diffusion of the interstitial F along the coherent interface of C54 TiSi2(001) with O-terminated α-quartz SiO2(0001) (SiO2 strained -2.9% and -3.4% to fit a 1:1 ratio of surface cells at 0.1° rotation, in the setting with a shortest and c longest) was studied in DFT (r2SCAN) (remark: this method missed its lab check; an idealized interface; some host atoms leave their sites in the lowest form), where its lowest-direction migration energy relative to bulk equals 1.35 eV and its migration barrier in the easiest direction minus the bulk's, plus the segregation energy equals -2.39 eV.

Within DFT (r2SCAN), diffusion of the interstitial B along the Σ5 (310)[001] symmetric tilt grain boundary in fluorite CoSi2 (remark: not checked against measurements; a path might leave an antisite behind; the defect's lowest form includes an antisite, and might come apart; some host atoms leave their sites in the lowest form) is found to have a lowest-direction migration energy relative to bulk of -0.66 eV and a migration barrier in the easiest direction minus the bulk's, plus the segregation energy of -1.74 eV.